Computed values

Formula	Case	Method	Remark	Initial-state oxygen 1s core-electron binding energy minus its mean value in the film without defects [eV]	Initial-state O 1s core-level binding energy shift relative to the same atom in the defect-free structure [eV]
a-InGaZnO₄ cooled at a rate of 270 × 10¹² K/s	O atom (bonded to 1 In, 2 Ga and 1 Zn; 3.26 Å from the defect) at interstitial H (charge -1; as a hydroxyl; nearest metals Ga at 2.2 Å, Ga at 2.3 Å, Ga at 2.6 Å, Zn at 2.7 Å and Ga at 2.8 Å)	r2SCAN	not checked against measurements; a learned potential made the glass; metals trap two of the electrons, and in HSE06 such forms are almost never as stable as charge +1; includes a lasting rearrangement of the glass; without the cell's charged background, about 0.2 eV higher per unit of positive charge; with the core hole its sign may differ	0.59	0.02